Calculations on a 3-atom Bi cluster on bare GaN(10-10) (lowest heaped or upright form) with r2SCAN+rVV10 yield a closest Bi···Bi contact within the cluster of 2.87 angstrom, a distance to the nearest surface N atom of 2.23 angstrom, a sum of the Bader charges of the cluster atoms of 0.42 e, a Σm_Hirshfeld over the cluster atoms (spin only) of 0.8 μ_B and an E_adh (vs. isolated cluster at its as-adsorbed geometry, positive if bound) of 3.38 eV.